DFT results

Crystal & Space group & Theory & Average in-plane electron effective mass (r2SCAN) [m_0] \\
\hline
Cd$_{5}$Zr$_{2}$S$_{4}$Cl$_{10}$ & No. 164 & derived from a calculation of effective masses (r²SCAN on HSE06+D3's structure, without spin-orbit coupling) & 0.65 \\
GaOCl & No. 29 & derived from a calculation of effective masses (r²SCAN on HSE06+D3's structure, without spin-orbit coupling) & 0.41 \\
InTeI & No. 58 & derived from a calculation of effective masses (r²SCAN on HSE06+D3's structure, without spin-orbit coupling) & 0.20 \\
ZnGa$_{2}$Se$_{4}$ & No. 12 & derived from a calculation of effective masses (r²SCAN on HSE06+D3's structure, without spin-orbit coupling) & 0.41 \\